Calculations on an O vacancy near the a-Al2O3/monolayer-MoS2 interface (a-Al2O3 side, 6.3 Å from interface 2, site with 3 Al nearest neighbors) with r²SCAN+rVV10 (remark: one site in one model; shallow levels aren't counted; includes a wider rearrangement of the stack; a lower structure may be missing) yield an energetically favoured defect charge q throughout the energy gap of single-layer MoS2 of 2 e.
With HSE06+D3(BJ), we obtain for an O vacancy near the a-SiO2/monolayer-MoS2 interface (a-SiO2 side, 7.5 Å from interface 1, site with 2 Si nearest neighbors) (remark: one site in one model; shallow levels aren't counted) an energetically favoured defect charge q throughout the energy gap of single-layer MoS2 of 0.00 e.